crystal; symmetry; system; theory; remark; result
C₂₆H₁₀F₂N₄S₂; P1̄; -; DFT (LDA); -; electron band mass 1.59 m_e
Ta₆Te₃S; Amm2; P = 2 GPa; MGGAC; doubtful; density of states within about 0.2 eV of the Fermi energy 0.590 states/eV per atom
ZnCdSr₂O₂Te₂; P3m1; -; DFT (PBEsol); -; "hole effective mass (harmonic mean over directions) 0.327 m_e; Voigt–Reuss–Hill shear modulus 23.39 GPa; Young's modulus (Voigt–Reuss–Hill average) 60.62 GPa; elastic stiffness constant C11 90.83 GPa; elastic stiffness constant C12 42.87 GPa"
MnPd3Ag4; Immm; no spin; DFT (PBEsol); -; calculated electronic band gap 0.00 eV
MAX-phase InZr₂N; -; biaxially strained by +1.6% in the (0001) plane; mBEEF; -; density of states within about 0.2 eV of the Fermi energy 0.424 states/eV per atom
Au7Co; Fm-3m; on the lattice of Ir7Co; hybrid DFT (HSE06); doubtful; "Voigt–Reuss–Hill shear modulus 63.12 GPa; Young's modulus (Voigt–Reuss–Hill average) 180.4 GPa; VRH Poisson's ratio 0.429; polycrystalline longitudinal elastic wave velocity v_l 4.844 km/s; S-wave velocity of the polycrystalline material 1.712 km/s; Debye temperature from elastic constants 241.2 K"
titanium zirconium ruthenium nitride Ti₂ZrRuN₄; P6̄m2; -; WC; doubtful: it includes the strain energy of another functional's geometry; formation energy -0.97 eV atom⁻¹
Y₆AsBi₃Sb₂; C2; -; DFT (PBEsol); -; density of states within about 0.4 eV of the Fermi energy 0.181 states/eV per atom